Computed values

Task: estimate the r2SCAN result for hexagonal K2AgAuTe2 (P-6m2).
Answer: calculated energy gap 0.00 eV